Simulation summary

Task: estimate the rev-vdW-DF2 result for Al(Me-amd)(CH3)2 adsorbed on Al/Cu-terminated θ-CuAl2(101) (Me-amd: N,N'-dimethylacetamidinate).
Answer: shortest interfacial Al–Cu bond, adsorbate Al to surface Cu 2.54 angstrom, shortest interfacial N–Al bond, adsorbate N to surface Al 1.92 angstrom, Al–C bond distance in the adsorbate 1.99 angstrom, Al–N bond distance in the adsorbate 1.99 angstrom, d_max(C-N) within the adsorbate 1.47 angstrom and C–C bond length in the adsorbate 1.50 angstrom